Computed values

SiO* ⟶ O* + Si* dissociation on the Si-terminated (111) facet of CoSi₂ by harmonic transition-state theory on r2SCAN+rVV10//rev-vdW-DF2 (remark: the same calculation in rev-vdW-DF2 missed its lab check on barriers) → log10 k_f(200 °C) in s⁻¹ 1.3, log10 k_f(300 °C) in s⁻¹ 3.3, log10 k_f(400 °C) in s⁻¹ 4.8, base-10 logarithm of the per-site reverse rate constant in s⁻¹ at 300 °C and unit coverages 8.7, log₁₀ of the surface reaction probability per collision from the gas phase at 300 °C 0.0
dissociative ionization of gaseous Pt(CO)₃(NH₃) to Pt(CO)₂(NH₃)⁺ + CO + 2e⁻ by electron impact by r2SCAN-D4//ωB97X-D3(BJ) (remark: not checked against measurements) → 0 K thermochemical threshold energy 8.50 eV
LaF3(0001), reaction La(acac)* + 2 F* → La vacancy + LaF2(acac)(g) at a top La atom (originally bonded to 9 F), 1.33 nm² cell by RPBE//r2SCAN+rVV10 (remark: not checked against measurements) → etch product desorption energy 2.07 eV
pristine rhodium (111) substrate, surface Rh atom (bonded to 9 Rh, and to Cl of the adsorbate; level with the adsorbate-free surface's top heavy atom; one of 3 alike) beside the adsorbed product of the step MoO2Cl2 → MoO2Cl* + Cl*, coverage 1.01 per nm² by r2SCAN on r2SCAN+rVV10 geometries (remark: the product may have lower forms) → net Bader charge of the rhodium atom in the ground state 0.08 e, Bader charge on core-ionised Rh, counting the hole's positive charge -0.04 e, initial-state Rh 3d5/2 CLS range over like atoms (max − min) 0.10 eV
alpha-Ge, Ag_Ge center, net spin 2 μB at charge -1 and 1 μB at charge -2 by HISS (remark: the spin is unsure; such values missed their lab check) → relaxation energy in charge state -1, from the equilibrium geometry of charge state -2 0.10 eV, electron–phonon coupling strength (Huang–Rhys factor) in charge state -1, from the geometry of charge state -2 7.9, energy of the effective phonon mode at charge -1, 1D configuration coordinate for the -1/-2 transition 13 meV, relaxation energy in charge state -2, from the equilibrium geometry of charge state -1 0.10 eV, electron–phonon coupling strength (Huang–Rhys factor) in charge state -2, from the geometry of charge state -1 8.4, energy of the effective phonon mode at charge -2, 1D configuration coordinate for the -1/-2 transition 12 meV
boron–antimony neutral-atom pair in isolation, lowest electronic state found by scalar-relativistic r2SCAN → E(HOMO) at a distance of 0.125 Å -1.52 eV, E(HOMO) at a distance of 0.15 Å -5.79 eV, E(HOMO) at a distance of 0.2 Å -8.15 eV, E(HOMO) at a distance of 0.25 Å -7.94 eV, E(HOMO) at a distance of 0.3 Å -7.28 eV, E(HOMO) at a distance of 0.35 Å -6.82 eV
bare monoclinic-phase ZrO₂ (1̄11) substrate, surface Zr atom (bonded to 7 O, and to Cl of the adsorbate; 1.4 Å below the adsorbate-free surface's top heavy atom) beside the adsorbed product of the step HfCl3* → HfCl2* + Cl* (earlier: HfCl4 dissociates at its bond to Cl), coverage 0.75 per nm² by PBEsol ΔSCF on r2SCAN+rVV10 geometries (remark: its lab check passed, but had no case like this; the product may have lower forms; less sure for a transition metal in a compound) → Zr 3d5/2 chemical shift referenced to the substrate's own Zr 3d5/2 line -0.02 eV
Ta(NH)Cl_ad + H_ad → Ta(NH)_ad + HCl_ad on TaN(101̄1) (ε phase, N-terminated) by harmonic transition-state theory on r2SCAN+rVV10//rev-vdW-DF2 (remark: the same calculation in rev-vdW-DF2 missed its lab check on barriers; freeing the products takes more than this barrier; probably too high; only an estimate, as no saddle converged; a reactant or product has no intact minimum) → log₁₀(k_1/s⁻¹), forward step, per site with θ = 1 for each adsorbed reactant, T = 200 °C -20.2, log₁₀(k_1/s⁻¹), forward step, per site with θ = 1 for each adsorbed reactant, T = 300 °C -14.2, log₁₀(k_1/s⁻¹), forward step, per site with θ = 1 for each adsorbed reactant, T = 400 °C -10.1
dissociative ionization of gaseous Bi(SH)₂ to Bi(SH)⁺ + SH + 2e⁻ by electron impact by CCSD(T)//ωB97X-D3(BJ) (remark: not checked against measurements) → 0 K thermochemical threshold energy 9.65 eV
hexagonal La₂O₃, C_O center, charge -1, spin 1/2, on the O site with 6 La at a mean 2.73 Å, about D3d symmetry, nucleus: C with 6 La at 2.73 to 2.74 Å, part of the defect and with the most spin by r2SCAN on HSE06 geometries → net unpaired spin inside the atomic Voronoi polyhedron 0.793 electrons
cyclo-C(CHCH₃)CHCHCHCH adsorbed on the Ni/Si-terminated NiSi(111) surface by optB88-vdW//rev-vdW-DF2 (remark: the same calculation in rev-vdW-DF2 missed its lab check) → E_ad (negative = bound) -2.36 eV, ΔE_form (ref. CH₄(g) and H₂(g)) 5.86 eV
SiH₃Cl(ads) on Ti₅Si₃(0001) with Si/Ti termination by rev-vdW-DF2 (remark: the program warned about an electronic state) → minimum bond length from adsorbed-species silicon to surface titanium 2.53 angstrom, minimum bond length from adsorbed-species hydrogen to surface titanium 1.84 angstrom, minimum bond length from adsorbed-species chlorine to surface titanium 2.42 angstrom, maximum Si-H bond length within the adsorbate 1.66 angstrom, intra-adsorbate Si–Cl bond length 2.37 angstrom
interstitial O₂ in an amorphous In–Ga–Zn oxide with atomic ratio In:Ga:Zn = 10:1:1, at a site beside a void where it rests at charge 0 as a triplet O2 molecule, with O bonded to no metal, and O bonded to no metal, Fermi level at the conduction band minimum, against O2 gas by DFT (r2SCAN) (remark: a learned potential made the glass; not checked against measurements, and a related check on crystals missed; without dispersion; one site in one model; includes a lasting rearrangement of the glass) → formation energy in charge state -2 0.68 eV
Ru2Al3 (I4/mmm), N trapped at a vacancy of Ru, N next to 5 Al, including the vacancy's formation, N taken from NH3 with release of H2, removed Ru referred to the pure element by r2SCAN+rVV10 on rescaled r2SCAN geometries (remark: not checked against measurements) → E_sol (no ZPE) 2.86 eV, ZPE-corrected solution energy (ZPE from r2SCAN) 2.45 eV
InGaZnO₄ quenched into the amorphous state at 270 K ps⁻¹, Ga atom (bonded to 4 O; 3.18 Å from the defect) at interstitial H (charge -1; as a hydroxyl; nearest metals Zn at 2.1 Å, Ga at 2.3 Å, Ga at 2.5 Å, In at 2.9 Å and In at 3.2 Å) by DFT (r2SCAN) (remark: such values missed their lab check; a learned potential made the glass; metals trap two of the electrons, and in HSE06 such forms are almost never as stable as charge +1; includes a lasting rearrangement of the glass) → C_Q (e²qQ/h) of ⁷¹Ga 20.6 MHz, η (EFG) 0.41
sphalerite-type GaN with Ca and Hf occupying 25% and 25% of the cation sublattice, respectively, stress-free, one quasi-random Ga24Ca12Hf12N48 cell by r2SCAN+rVV10 (remark: not checked against measurements) → a 4.786 angstrom
α-Si₃N₄ (P31c, no. 159), Znᵢ center by r2SCAN with HSE06 band edges (remark: a lower state may be missing; the guest may have taken a host atom's site; a further charge may be stable; the carriers may be the host's own; a charge may not be stable) → lowest stable charge state -4 e
hydroxylated monoclinic HfO₂ (1̄11) facet with 2.3 terminal OH and 2.3 μ-OH groups per nm², Hf atom (in C13H17HfO; bonded to O and 10 C, and to O of the surface) of the adsorbed product of the step O-H* + Hf(MeCp)2Me(OMe) → O-Hf(MeCp)2(OMe)* + CH4, coverage 0.76 per nm² by r2SCAN ΔSCF on r2SCAN+rVV10 geometries (remark: not checked against measurements; the product may have lower forms; less sure for a transition metal in a compound) → core-level Hf 4f7/2 binding-energy shift (relative to Hf bonded to O and 11 C in gaseous Hf(MeCp)2Me(OMe)) 0.59 eV, initial-state part of the Hf 4f7/2 shift (relative to Hf bonded to O and 11 C in gaseous Hf(MeCp)2Me(OMe)) 1.50 eV, final-state (screening) part of the Hf 4f7/2 shift (relative to Hf bonded to O and 11 C in gaseous Hf(MeCp)2Me(OMe)) -0.91 eV
clean (110) surface of tungsten, reaction Ru(acac)2(CO)2 → Ru(acac)(CO)2* + acac* (Ru(acac)2(CO)2 = bis(acetylacetonato)dicarbonylruthenium), 1.48 nm² cell, gas at 10 Pa by transition-state theory on r2SCAN+rVV10 (remark: this method missed its lab check on sticking probabilities; crowded by its periodic images; the saddle covers only part of the step) → base-10 logarithm of the reverse rate coefficient in s⁻¹ at 250 °C 12.4
Si0.5Ge0.5(100), with OH on each dimer's Si and H on its Ge, on alternate sides of the row, etch step (*Ge)(*GeH)(*Si)Si(OH) + HF(g) + H2O(g) → (*Ge)(*GeH)(*Si)SiF + H2O(g) + H2O(g) (HF replacing OH, with H2O as the proton's relay), at the Si that starts bonded to O at 1.66, Si at 2.36, Ge at 2.40 and Ge at 2.47 Å, whose 1.66 Å bond breaks, 1.22 nm² cell by HSE06-D3(BJ)//r2SCAN+rVV10 with a ωB97M-V cluster correction (remark: not checked against measurements; one random arrangement of the alloy) → total binding energy of the two coadsorbed reactants relative to the free molecules and surface (negative if bound) -1.18 eV, E(separated products) − E(separated reactants) -0.39 eV, energy of reaction from infinitely separated reactants to surface-bound products prior to desorption -1.16 eV, ΔE for desorbing both volatile reaction products 0.77 eV
α-quartz SiO₂ (P3₂21, no. 154), (P_Si + V_O) complex, charge +1 by DFT (r2SCAN) → net Bader charge of one silicon atom located 3.2 Å from the centre of the defect 3.23 e, average net Bader charge of 3 oxygen atoms at a distance of 3.4 Å from the defect centre -1.61 e, net Bader charge of one silicon atom located 3.5 Å from the centre of the defect 3.23 e, net Bader charge of one silicon atom located 3.6 Å from the centre of the defect 3.23 e, net Bader charge of one oxygen atom located 3.8 Å from the centre of the defect -1.62 e, net Bader charge of one silicon atom located 4.0 Å from the centre of the defect 3.24 e
gaseous GaCl2(StBu), name: (tert-butanethiolato)dichlorogallium by binary-encounter-Bethe (BEB) theory on Hartree-Fock orbitals with an ωB97M-V threshold (remark: not checked against measurements) → electron-impact total ionization cross section (TICS) at 70 eV 22.0 Å², electron-impact total ionization cross section (TICS) at 100 eV 21.3 Å², electron-impact total ionization cross section (TICS) at 200 eV 16.9 Å², electron-impact total ionization cross section (TICS) at 500 eV 9.96 Å², electron-impact total ionization cross section (TICS) at 1000 eV 6.09 Å²
doubly H-occupied O vacancy in amorphous indium gallium zinc oxide (In:Ga:Zn = 2:1:1), mean over sites by DD-PBE0 (remark: a learned potential made the glass; not checked against measurements; a larger cell would probably lower r2SCAN's barrier at some sites) → minimum single-hop activation energy for 2 M–H → H₂ (q = 0) 1.46 eV
e + RuF₂Cl₂ → Cl + RuF₂Cl+ + 2e (dissociative ionization, gas phase) by ωB97M-V//ωB97X-D3(BJ) (remark: not checked against measurements; a ground state's spin is unsure) → 0 K thermochemical threshold energy 12.52 eV
Σ3 (557̄)/(1̄1̄3)[11̄0] asymmetric tilt grain boundary in fcc Cu by RPBE (remark: the same calculation in r2SCAN missed its lab check; may depend on the cell's size) → γ_GB 0.530 J m⁻²
gas-phase dissociation AlH3(NMe3) → AlH3 + NMe3 by r2SCAN-D4//ωB97X-D3(BJ) (remark: not checked against measurements) → energy required to break the bond at T = 0 K 1.40 eV
4H-SiC, Asᵢ migration, path: the lowest for long-range travel within one plane, charge +1 by DFT (r2SCAN) (remark: a change of spin could lower the barrier; a rival form or path lies close; the supercell may bias an open shell's anisotropy; not checked against measurements) → lowest eigenvalue of the saddle-point elastic dipole tensor relative to the orientation-averaged ground state (positive for lattice expansion) -19.1 eV, intermediate principal value of the saddle-point elastic dipole tensor relative to the orientation-averaged ground state (positive = expansive) -4.2 eV, largest principal value of the saddle-point elastic dipole tensor relative to the orientationally averaged ground-state dipole tensor (positive for lattice expansion) -2.4 eV
Mg-Ta co-doped wurtzite AlN with 16.7% Mg and 8.33% Ta on the cation sites, (0001) film at +2% biaxial strain, one quasi-random Al36Mg8Ta4N48 cell, lowest unconstrained path found for polarization reversal in 48 formula units by HSE06 on r2SCAN+rVV10 geometries (remark: not checked against measurements) → energy barrier for polarization reversal 70.8 meV per formula unit
amorphous gallium zinc oxide with an atomic Ga:Zn ratio of 5:1, Zn atom (bonded to 4 O at 1.92 to 2.08 Å) (the lower in coupling of 2 such), defect-free, quenched sample 2 by LAK on r2SCAN geometries (remark: such values missed their lab check; a learned potential made the glass) → ⁶⁷Zn quadrupole coupling C_Q (eQV_zz/h) -14.4 MHz
[Cu(C₅H₇O₂)(OH)(H₂O)₂] dissolved in water, square pyramidal, doublet, ligand bound by 2 carbonyl O; ligand, in any protonation state: acetylacetonate by B3LYP-D4/C-PCM with no outer waters → O–H bond length of the H with the most positive partial charge 0.971 angstrom, ZPVE 450.9 kJ mol⁻¹, Cu coordination number 5
ordered Hf₀.₅Zr₀.₅O₂ (Pc, no. 7), Mn_Hf center, net spin 2 μB at charge +1 and 3 μB at charge 0 by HISS (remark: the spin is unsure; may be a broken-symmetry spin state; the host also self-traps holes; such values missed their lab check) → classical (Franck-Condon) emission energy for radiative hole capture at charge 0 0.13 eV, optical ionization energy (vertical) for hole detrapping from charge +1 2.72 eV
product complex of the gas-phase ligand exchange NbCl5 + Al(N(CH3)2)3 → Nb(N(CH3)2)Cl4 + Al(N(CH3)2)2Cl, singlet by r2SCAN-D4//ωB97X-D3(BJ) (remark: not checked against measurements) → ΔH_298 with respect to the isolated reactants -148.1 kJ mol⁻¹